Computed values

Formula & Symmetry & Functional & Result \\
\hline
YCoIn & C2/m & r2SCAN & magnetic moment 0.00 Bohr magnetons per atom \\
NH$_{4}$VO$_{2}$(SO$_{4}$)·3H$_{2}$O & P2$_{1}$ & r2SCAN+rVV10 & C44 13.1 GPa; C55 21.2 GPa; C66 23.5 GPa; C15 -5.4 GPa; C25 -1.4 GPa; C35 5.6 GPa \\
C$_{16}$H$_{15}$BrCl$_{3}$NO$_{2}$ & P$\bar{1}$ & r2SCAN+rVV10 & EFG tensor eigenvalue V$_{zz}$ for N -5.79 ×10²¹ V/m²; asymmetry parameter of the electric field gradient at N 0.36; abs(C$_{Q}$) for N 2.86 MHz; maximum nitrogen nuclear quadrupole resonance (NQR) frequency 2.40 MHz; EFG tensor eigenvalue V$_{zz}$ for Br 72.3 ×10²¹ V/m²; asymmetry parameter of the electric field gradient at Br 0.06 \\
Ba2AgO2F & R-3m & r2SCAN + SOC & spin splitting of the valence band 0.00 meV; spin-splitting coefficient α$_{VB}$ 0.00 eV Å; SOC-induced conduction-band spin splitting 0.00 meV; spin-splitting parameter α of the conduction band 0.00 eV Å \\